DFT results

[r2SCAN+rVV10] interstitial H near the interface of amorphous HfO2 on monolayer WS2, 0.4 Å into the monolayer WS2 from interface 2, bonded to 1 O at charge +1, bonded to 1 Hf at charge -1 (remark: one site in one model; a metastable level in HSE06; the same calculation in HSE06 missed its lab check): thermodynamic charge transition level ε(0/-1) relative to the valence band maximum of monolayer WS₂ = 0.84 eV